Computed values

Compound & System & Functional & Remark & Result \\
\hline
a-InGaO (In:Ga = 3:1) & In atom (neighbours O at 2.07, 2.14, 2.23, 2.25 and 2.30 Å; H at 1.77 Å; nearest metal In at 3.00 Å; 1.77 Å from the defect) at interstitial H (charge -1; as H on metal; nearest metals In at 1.8 Å, In at 2.2 Å, In at 2.5 Å, In at 3.0 Å and In at 3.1 Å) & r2SCAN & such values missed their lab check, which had only other elements; a learned potential made the glass; usually not the lowest form at this charge & ¹¹⁵In NQCC (C_Q) -329 MHz; asymmetry η_Q of the quadrupole coupling tensor 0.50 \\
a-InGaO (In:Ga = 1:1) & In atom (bonded to 5 O at 2.07 to 2.30 Å), defect-free, quenched sample 1 & r2SCAN with semicore states & such values missed their lab check, which had only other elements; a learned potential made the glass & ¹¹⁵In NQCC (C_Q) -226 MHz \\